{"formula": "Cu2KSe2", "sg": "No. 139", "case": "DFT-r2SCAN optimised crystal structure", "xc": "DFT (r2SCAN)", "ballistic conductance per area (across the (001) plane) [×10¹⁵ S/m²]": 0.128, "ballistic conductance per area (across the (100) plane) [×10¹⁵ S/m²]": 0.377, "ballistic conductance per area (across the (110) plane) [×10¹⁵ S/m²]": 0.377, "ballistic conductance per area (across the (101) plane) [×10¹⁵ S/m²]": 0.367, "ballistic conductance per area (across the (111) plane) [×10¹⁵ S/m²]": 0.372}
{"formula": "gaseous TiF3(NH3)", "case": "name: amminetrifluorotitanium", "xc": "ωB97X-D3(BJ)", "Hirshfeld charge on the Ti atom [e]": 0.61, "least positive Hirshfeld charge on one F atom [e]": -0.34, "most positive Hirshfeld charge on one F atom [e]": -0.30, "Hirshfeld charge on the ammine ligand [e]": 0.33, "Hirshfeld spin population on the Ti atom": 0.91, "lowest Hirshfeld spin population on one F atom": 0.01}
{"formula": "AlN(0001) with three NH2 and one NH3 per four surface Al atoms", "case": "Hf(NO3)4 adsorbed, slab cell with a surface area of 1.00 nm²", "xc": "r2SCAN+rVV10", "remark": "the adsorbed molecule has a nearly broken bond; the polar slab has an unscreened field", "shortest distance from the molecule's Hf to the surface's N [Å]": 2.34, "shortest distance from the molecule's O to the surface's H [Å]": 1.73, "elongation of the molecule's most stretched Hf-O bond on adsorption [%]": 96, "net Bader charge of the adsorbed molecule [e]": -0.34}
{"formula": "RuAl (CsCl prototype), Σ3 (112)[1-10] symmetric tilt grain boundary, Zn on Al site", "case": "areal solute density 1/0.87 nm⁻²", "xc": "RPBE", "remark": "not checked against measurements", "Rice-Wang change in the work of separation per solute atom (negative if embrittling) (solute at its most stable site on either fracture surface) [eV]": -0.43}